Calculated properties

Q: What does HSE give for a nearest-neighbor N(O)–N(O) pair in corundum (Al2O3) (charge +2, spin 1, about C1 symmetry, nucleus: Al with 5 O at 1.84 to 1.97 Å and 1 N at 2.05 Å, 2.05 Å from the atom with the most spin) (remark: the isotropic part lacks core polarization)?
A: The isotropic ²⁷Al hyperfine coupling a is 20.9 MHz and the axial ²⁷Al hyperfine coupling b (A∥ = a + 2b) is 3.77 MHz.

Q: What does HSE give for Ge on N's site in wurtzite AlN (P63mc) (charge +2, spin 3/2, about C3v symmetry, nucleus: Al with 3 N at 1.84 Å and 1 Ge at 2.40 Å, 2.4 Å from the atom with the most spin, mean of 3 alike) (remark: the isotropic part lacks core polarization)?
A: The isotropic ²⁷Al hyperfine coupling a is 14.2 MHz and the axial ²⁷Al hyperfine coupling b (A∥ = a + 2b) is 6.74 MHz.